Calculated properties

Calculations on Ruddlesden-Popper Sr$_{2}$TiO$_{4}$ with 4 Sr replaced by Ca per 4 formula units (energetically most favorable arrangement found, stress-free cell (P-421m)) with DFT (PBEsol) (remark: not checked against measurements) yield a calculated energy band gap of 2.11 eV.

Calculations on gaseous Si(OMe)3(StBu)⁺ (doublet, cation of: (tert-butanethiolato)trimethoxysilane) with ωB97X-D3(BJ) yield a centre-to-ligand Si–O distance of 1.596 angstrom, a distance between the silicon and sulfur atoms of 2.252 angstrom, a minimum O-Si-O angle of 113 deg, a ∠(O–Si–O)_max of 117 deg, a smallest O–Si–S bond angle of 100 deg and a largest angle subtended at Si by O and S of 107 deg.